Computed values

TaRuRhGa(100) [I-4m2], 4.1 Å film by DFT-PBEsol -> density of states N(E) averaged over approximately EF ± 0.2 eV 0.867 states/eV per atom
Ca2MgCoRh [C2/c] by HISS -> magnetic moment 0.38 μ_B/atom
Pd3Ge(010) [Pnma], 3.9 Å film by DFT-HSE06 -> density of states N(E) averaged over approximately EF ± 0.2 eV 0.354 states/eV per atom
Zr3RuO, thin film exposing the (110) face, about 9 Å thick (on the ordered crystal's own axes), with Sn for the outermost Zr by DFT-HSE06 -> workfunction 4.31 eV
In3Ga4Sb7 [P1], neutral interstitial Sb, 28-atom cell, from the pure elements by DFT (LDA) (remark: doubtful: it includes the strain energy of another functional's geometry) -> defect formation enthalpy ΔHf 2.62 eV
BaPd3Ga2 [P6/mmm] by WC -> density of states N(E) averaged over approximately EF ± 0.4 eV 0.331 states/eV per atom
Ti6C5F [C2/m] by DFT-r2SCAN -> density of states N(E) averaged over approximately EF ± 0.4 eV 0.311 states/eV per atom
Sn4Si4CGe7 [Cm] by DFT-PBEsol -> formation enthalpy 0.20 eV atom⁻¹
AgBiTe2 [R-3m], substitutional Sb impurity at the Te site, 1 in 14 by N12 -> density of states N(E) averaged over approximately EF ± 0.4 eV 0.305 states/eV per atom
Y6SiAs2Se3 [C2/m], neutral As vacancy, 36-atom cell by DFT-HSE06 -> density of states N(E) averaged over approximately EF ± 0.4 eV 0.275 states/eV per atom
Li4TeO5 [P-1], substitutional F impurity at the O site (site 5 of 5), 1 in 20 by r²SCAN+rVV10 -> total magnetic moment per cell 1 μ_B, largest atomic spin magnetic moment 0.196 μ_B
SiO2 [C2/m], substitutional Ag impurity at the Si site (site 2 of 3), 1 in 12 by DFT-r2SCAN -> avg. dopant–NN distance (4 neighbors) 1.956 Å, volumetric strain based on volume per atom -0.488 %
In2BAs3 [P3m1], substitutional Cd impurity at the In site (site 4 of 4), 1 in 16 by DFT-r2SCAN -> unit-cell parameter a 4.006 Å, c-axis lattice parameter 20.18 Å, avg. dopant–NN distance (4 neighbors) 2.569 Å, volumetric strain based on volume per atom -0.610 %
PdAsO4(110) [I41md], 9.2 Å film by r²SCAN+D3(BJ)-ATM -> valence band maximum below the vacuum level 7.33 eV
CdSnO3(11-20) [R3c], 11.1 Å film by DFT-r2SCAN -> valence band maximum below the vacuum level 6.75 eV
2H-MoSSe by rev-vdW-DF2 -> mh* (harmonic average over directions) 0.862 m₀
Ca2Zn2SO3 [Pmm2] by WC -> formation enthalpy -1.90 eV atom⁻¹
ordered Mg0.5Cd0.5Se [P3m1], neutral Cd-site vacancy (site 1 of 3), 48-atom cell, from the pure elements by MACE-MPA-0 (machine-learned potential) -> defect formation enthalpy ΔHf 2.12 eV
Y2Al3Si2 [C2/m], substitutional Zr impurity at the Y site, 1 in 8 by DFT-PBEsol -> density of states N(E) averaged over approximately EF ± 0.4 eV 0.278 states/eV per atom
Ca2NiCuSn4 [Amm2], (110) surface, 7.8 Å film by DFT-HSE06 (remark: doubtful: it includes the strain energy of another functional's geometry) -> γ_surf 0.80 J m-2
MnIrCl6 [C2] by r²SCAN+rVV10 -> unit-cell parameter a 6.079 Å, lattice parameter b 10.37 Å, c-axis lattice parameter 6.046 Å, density 4.262 g/cm^3, mean NN distance 2.346 Å, β (conventional cell) 109.8 degrees
CuTa2O6(100) [Imm2], 5.7 Å film by r²SCAN+D3(BJ)-ATM (remark: doubtful: it includes the strain energy of another functional's geometry) -> γ_surf 0.98 J m-2
Ba2YO3F(100) [P4/nmm], 6.5 Å film by r²SCAN+D3(BJ) -> electron affinity 0.87 eV
Pd4As [P-421c] by PET-OMat-S (machine-learned potential) -> C44 31.20 GPa, Hill-averaged Poisson ratio 0.388, longitudinal sound speed in the polycrystalline material 4.267 km/s, speed of sound (shear waves, polycrystal) 1.827 km/s, θD from elastic constants 244.5 K